Computed values

(0001) cleavage with V replacing Co atoms at the fracture plane in Co (cobalt) [#194] (4.78 V per nm² or 1 per 4 primitive cells of the plane, neutral cell, cut between atomic planes 1.98 Å apart) was studied in RPBE on rescaled PBEsol geometries (remark: not checked against measurements), where its relative shift of the maximum traction from the pure-crystal value, estimated at the opening of maximum traction in PBEsol equals 0.4 %.